First-principles data

Task: estimate the r2SCAN ΔSCF result for a Ga atom (with a share of the trapped electrons; neighbours O at 1.87, 1.90 and 1.97 Å; nearest metal Ga at 2.49 Å; 1.63 Å from the defect) at an O vacancy (charge 0; the missing O was bonded to 2 Ga; nearest metals Ga at 1.4 Å, Ga at 1.6 Å, Ga at 2.7 Å, Ga at 3.6 Å and Ga at 3.6 Å) in amorphous form of Ga₂O₃ (remark: not checked against measurements; a learned potential made the glass).
Answer: Ga 2p core-level binding energy shift relative to the Ga average in the defect-free film -0.31 eV

Q: What does r2SCAN+rVV10 give for an Al adatom on Cu(110) (remark: this method missed its lab check on barriers)?
A: The Ea for hopping along the fast-diffusion direction is 0.229 eV, the hopping diffusion barrier along the second easiest direction is 1.136 eV and the activation barrier for atomic exchange between the adatom and the surface layer is 0.236 eV.

Q: What does HSE give for F at an interstitial site (Fᵢ) in Bi₃SbTe₆ in No. 166 (alloy with an ordered atomic arrangement)?
A: The dNN(F–Bi) at q = +1 is 2.23 Å and the dNN(F–Bi) at q = -1 is 2.51 Å.

Task: estimate the r2SCAN+rVV10 on rescaled r2SCAN geometries result for F bound to the Ru vacancy in RuTi in No. 221 (remark: not checked against measurements).
Answer: log10 of the vacancy concentration per host atom required to trap 50% of the F at 100 °C -49.6, log10 of the vacancy concentration per host atom required to trap 50% of the F at 400 °C -27.6 and log10 of the vacancy concentration per host atom required to trap 50% of the F at 800 °C -17.3

Q: What does ωB97M-V/SMD//B3LYP-D4 give for the wet chemical oxidation of the Si-Si bond of SiHF₂-SiH₃ (Si cluster model) with aqueous H₂SO₅ (stepwise oxidation by 1 molar preassociated etchant with 3 added explicit waters) (remark: this method missed its lab check)?
A: The in vacuo electronic energy contribution to the free energy of activation at 25 °C is 83.9 kJ mol⁻¹, the contribution of implicit solvation to the free energy of activation at 25 °C is -70.6 kJ mol⁻¹, the ΔZPE‡ at 25 °C is 3.3 kJ mol⁻¹, the ΔH_therm contribution to ΔG‡(25 °C) is -0.8 kJ mol⁻¹ and the −TΔ‡S (25 °C) is 54.0 kJ mol⁻¹.

Q: What does r2SCAN with HSE06 band edges give for a Co-on-Ga substitution (Co(Ga)) in Ga₇AlAs₈ in No. 216 (chemically ordered alloy, host site 4a with 4-fold As coordination, d_avg = 2.46 Å, in the growth limit that most favors the defect, μ_Co = -0.17 eV and μ_Ga = -0.56 eV vs. the elements) (remark: not checked against measurements)?
A: The formation energy (charge 0, Fermi level at VBM) is 1.42 eV, the formation energy (charge -1, Fermi level at VBM) is 1.64 eV, the formation energy (charge -2, Fermi level at VBM) is 3.31 eV and the formation energy (EF = Eg/2) is 0.90 eV.

Q: What does optB86b-vdW on r2SCAN geometries give for Rh diffusion via vacancies in IrAl in No. 221 (Al-site substitutional–vacancy pair, vacancy also on the Al site) (remark: the same calculation in r2SCAN missed its lab check; may not be converged with the cell's size; an upper bound)?
A: The diffusion activation energy at constant vacancy concentration is 2.26 eV.

Task: estimate the r²SCAN result for a Zn atom (bonded to 4 O; 2.42 Å from the defect) at interstitial H (charge +1; as a hydroxyl; nearest metals Zn at 2.3 Å, Zn at 2.4 Å, Ga at 2.5 Å, Zn at 2.5 Å and Zn at 2.5 Å) in amorphous Ga-Zn oxide (Ga:Zn = 1:2) (remark: not checked against measurements; a learned potential made the glass; without the cell's charged background, about 0.2 eV higher per unit of positive charge; with the core hole its sign may differ).
Answer: initial-state Zn 1s core-level shift (CLS) from the mean Zn binding energy in the defect-free film 0.59 eV and initial-state ΔBE(Zn 1s) vs. the same atom without the defect 0.55 eV

Q: What does RPBE//rev-vdW-DF2 give for the reaction Ti(N(CH3)2)3(Cp)* → Ti(CH3NCH2)(N(CH3)2)2(Cp)* + H* on Si-terminated C54-TiSi2(111) precovered with 17.6 Ti per nm² (cell cross-section 1.82 nm^2) (remark: the program warned about an electronic state)?
A: The transition-state energy relative to the gas-phase reactant is -0.33 eV.

Q: What does transition-state theory on rev-vdW-DF2//r2SCAN+rVV10 give for the etch step (*N)SiF3 + HF(g) + H2O(g) → *NH + H2O(g) + SiF4(g) (HF breaking the last Si-N back bond, with H2O as the proton's relay; once the site has reacted with 2 HF; the site also has a dative bond) on beta-Si₃N₄ (0001) surface bearing 6.0 NH₂ and 6.0 NH per nm² (1.50 nm^2 surface supercell) (remark: r2SCAN+rVV10 missed its lab check on barriers; the reference surface relaxed to a lower form)?
A: The lg(k/s⁻¹) at 25 °C, reactant already adsorbed is -6.5, the lg(k/s⁻¹) at 250 °C, reactant already adsorbed is 1.8 and the lg(k/s⁻¹) at 600 °C, reactant already adsorbed is 6.2.

Task: estimate the HISS result for an O vacancy with 2 N in place of 2 O beside it near the interface of amorphous Al2O3 on amorphous InGa3Zn2O8 (0.7 Å into the amorphous Al2O3 from interface 1) (remark: one site in one model; a metastable level in HSE06; the defect moves or rebonds away from this site; an unsure charge correction; a broken-symmetry spin state; the same calculation in HSE06 missed its lab check).
Answer: (+6/+5) charge transition level above the a-InGa₃Zn₂O₈ VBM 1.00 eV

Task: estimate the HSE result for N at an interstitial site (Nᵢ) in rhombohedral BaTiO₃ (remark: a lower state may be missing; this method missed its lab check).
Answer: most positive stable charge state 5 e and lowest value of q among the stable charge states -1 e

Q: What does LAK on r2SCAN geometries give for an In atom (bonded to 5 O; to 6 O without the defect; 2.52 Å from the defect) at an O vacancy (charge +2; the missing O was bonded to 3 In and 1 Ga; nearest metals In at 2.2 Å, Ga at 2.2 Å, In at 2.3 Å, In at 2.5 Å and In at 3.3 Å) in amorphous indium gallium oxide with an atomic In:Ga ratio of 3:1 (remark: such values missed their lab check, which had only other elements; a learned potential made the glass; the structure isn't a minimum in HSE06)?
A: The ¹¹⁵In NQCC (C_Q) is 328 MHz.

Task: estimate the DD-RSH-CAM result for Au on Al's site in YAl3N4 in Cm (an ordered alloy, on the 2a site with 4 N neighbours at a mean 1.96 Å).
Answer: no-phonon line energy for hole trapping by the defect in charge state -2 2.13 eV, relaxation energy for hole capture in charge state -2 0.76 eV, average phonon energy for hole capture in charge state -2 55 meV, classical hole capture barrier from the configuration coordinate diagram (initial charge -2) 0.62 eV, luminescence band maximum for radiative capture of a hole by the defect with charge -2 1.37 eV and PL band width W(300 K) for hole capture by the -2 state 0.54 eV

Q: What does HSE06 (partly with r2SCAN force constants) + T-matrix and Boltzmann transport give for a Cd-on-In substitution (Cd(In)) in ZB InAs (defects of charge -1 at 1 × 10²⁰ cm⁻³, no scattering by free electrons or holes) (remark: the same calculation in r2SCAN missed its lab check on dopants that give free carriers; the defect's scattering is probably a little low)?
A: The avg. phonon-defect scattering rate (ΔIFC only, f = 0.5 THz) is 0.014 ns⁻¹, the avg. phonon-defect scattering rate (ΔIFC only, f = 1 THz) is 0.54 ns⁻¹, the avg. phonon-defect scattering rate (ΔIFC only, f = 1.5 THz) is 23 ns⁻¹ and the avg. phonon-defect scattering rate (ΔIFC only, f = 2 THz) is 17 ns⁻¹.

Q: What does binary-encounter-Bethe (BEB) theory on Hartree-Fock orbitals with an ωB97M-V threshold give for gaseous CoFCl(tmeda) (name: chlorofluoro(tetramethylethylenediamine)cobalt) (remark: not checked against measurements)?
A: The total electron ionization (EI) cross-section maximum is 25.1 Å² and the electron kinetic energy at the ionisation cross-section peak (E_peak) is 87 eV.

Q: What does r2SCAN+rVV10 on rev-vdW-DF2 geometries give for an ordered monolayer of the phosphonic acid C10H6F17O3P (R-PO(OH)2 → RPO3H* + ½ H2, R = 1H,1H,2H,2H-perfluorodecyl) on clean platinum (111) surface (areal density 3.75 nm⁻², 1-molecule supercell) (remark: this kind of calculation missed its lab check; such changes were mostly too negative)?
A: The work function change upon coating is 0.07 eV.

Task: estimate the GGA-PBEsol result for zinc-blende-type Al₀.₆₇Sc₀.₃₃N alloyed with Mg and Hf at cation fractions of 4.17% and 4.17%, respectively (zero external stress, random alloy modelled by one Al₂₈Sc₁₆Hf₂Mg₂N₄₈ SQS) (remark: not checked against measurements).
Answer: a lattice parameter 4.568 Å

Task: estimate the rev-vdW-DF2//r2SCAN+rVV10 result for the reaction SiHCl3(g) → SiCl3* + H* (dissociative adsorption; SiCl3 goes to the Ge rest atom and H to the Ge adatom) at an adatom and the nearest rest atom (bare Ge and bare Ge) on clean Ge(111)-(2×2) adatom reconstruction (periodic surface cell, 1.66 nm²) (remark: r2SCAN+rVV10 missed its lab check on barriers).
Answer: surface reaction barrier from the adsorbed reactant, E_act 0.61 eV, transition state energy with respect to the isolated reactants 0.22 eV, ΔE‡_rev 0.40 eV and overall barrier height, largest energy difference between any state and a later, higher one 0.61 eV

Task: estimate the HSE06-D3(BJ)//r2SCAN+rVV10 result for the reaction O-InEt2* + H2O → O-InEt(OH)* + C2H6 (co-reactant's ligand exchange; following O-H* + InEt3 → O-InEt2* + C2H6; the grafted In is bonded to one O and one OH of the surface) on hydroxylated wurtzite ZnO(0001) (5.6 bridging OH nm⁻²) (periodic surface cell, 1.08 nm²) (remark: r2SCAN+rVV10 missed its lab check on barriers; a higher saddle may lie on the way; the barrier may be largely the molecule's release from another site; the polar slab has an unscreened field; the saddle covers only a later part of the step; the saddle covers only part of the step).
Answer: ΔE‡_rev (adsorbed products) 1.52 eV

Task: estimate the transition-state theory on rev-vdW-DF2//r2SCAN+rVV10 result for the etch step (*O)SiF3 + Cl(g) → *O• + SiClF3(g) (Cl• breaking the last Si-O back bond, from the Si side; once the site has reacted with 2 HF) on α-cristobalite SiO₂(101) with an F coverage of 4.9 nm⁻² (1.63 nm^2 surface supercell) (remark: r2SCAN+rVV10 missed its lab check on barriers; semilocal DFT tends to lower or remove radicals' barriers; the products lie above the transition state).
Answer: lg(k/s⁻¹) at 25 °C, reactant already adsorbed -7.8, lg(k/s⁻¹) at 250 °C, reactant already adsorbed 1.1 and lg(k/s⁻¹) at 600 °C, reactant already adsorbed 5.8

Task: estimate the HSE result for substitutional P on the Si site with added H near the SiO₂/4H-SiC{0001} interface (distance from interface 1 0.8 Å, within 4H-SiC, (0001) Si-face in contact with SiO₂) (remark: one site in one model).
Answer: net spin polarization N↑ − N↓ in charge state +1 1 Bohr magnetons and Hirshfeld spin moment of the C atom carrying the most spin, charge state +1 0.65 Bohr magnetons

Q: What does r²SCAN give for Br at an interstitial site (Brᵢ) in Ta in No. 229 (p(Br₂) = 1 bar, compound formation neglected) (remark: not checked against measurements)?
A: The base-10 logarithm of the solid solubility of bromine at 100 °C in atoms per matrix atom is -55.7, the base-10 logarithm of the solid solubility of bromine at 400 °C in atoms per matrix atom is -33.0 and the base-10 logarithm of the solid solubility of bromine at 800 °C in atoms per matrix atom is -22.4.

Q: What does DD-PBE0 on HSE06 geometries give for a Mg–N defect pair (Mg(Si)–N(C)) in 4H-SiC (4H, charge state 0, S = 1/2, hexagonal C and quasi-cubic Si sites, approximately C1 symmetry)?
A: The integrated spin density summed over all C sites is 0.90 electrons, the integrated spin density summed over all Mg sites is 0.05 electrons, the integrated spin density summed over all N sites is 0.01 electrons and the integrated spin density summed over all Si sites is 0.04 electrons.